Calculated properties

ZnSe2O5 (space group Pbcn), electrons by HSE06 + spin-orbit coupling -> Seebeck coefficient at 300 K and a carrier concentration of 1e+18 cm⁻³ -551 μV/K, Seebeck coefficient at 300 K and a carrier concentration of 1e+19 cm⁻³ -354 μV/K, Seebeck coefficient at 300 K and a carrier concentration of 1e+20 cm⁻³ -168 μV/K, Seebeck coefficient at 300 K and a carrier concentration of 1e+21 cm⁻³ -31 μV/K
Cu3VTe3S (space group R3m) by r²SCAN -> Froehlich coupling parameter of the electron polaron 0.217, electron polaron binding energy Ep 4.2 meV, conduction-band polaron mass 1.7 m0, Fröhlich polaron coupling constant for holes 0.106, binding energy of the hole polaron 2.1 meV, polaron-renormalized hole effective mass 0.40 m0
Ba2V3O9 (space group P21) by PBEsol+U -> static relative permittivity 14.1
KGaP4O12 (space group C2/m) by r²SCAN -> P–O nearest-neighbor distance 1.47 Å, Ga–O nearest-neighbor distance 1.93 Å, K–O nearest-neighbor distance 2.75 Å
InGa2MoO6 (space group C2/c), at 300 K by r²SCAN+U -> cubic force at classical thermal amplitudes (% of harmonic) 16, percentage of the inverse lifetime of heat-carrying phonons due to four-phonon collisions 4, percentage of κ_lat carried by phonon coherences 1
cubic scandium fluoride, electrons in the conduction band by HSE06 + spin-orbit coupling -> Seebeck coefficient at 300 K and a carrier concentration of 1e+18 cm⁻³ -740 μV/K, Seebeck coefficient at 300 K and a carrier concentration of 1e+19 cm⁻³ -542 μV/K, Seebeck coefficient at 300 K and a carrier concentration of 1e+20 cm⁻³ -344 μV/K, Seebeck coefficient at 300 K and a carrier concentration of 1e+21 cm⁻³ -156 μV/K
monoclinic zinc diphosphide, free holes by HSE06 + spin-orbit coupling -> Seebeck coefficient at 600 K and a carrier concentration of 1e+18 cm⁻³ 590 μV/K, Seebeck coefficient at 600 K and a carrier concentration of 1e+19 cm⁻³ 392 μV/K, Seebeck coefficient at 600 K and a carrier concentration of 1e+20 cm⁻³ 202 μV/K, Seebeck coefficient at 600 K and a carrier concentration of 1e+21 cm⁻³ 65 μV/K
cubic sodium thiophosphate by r²SCAN (remark: signs depend on the cell's orientation) -> second-order non-linear optical coefficient d14 9.91 pm/V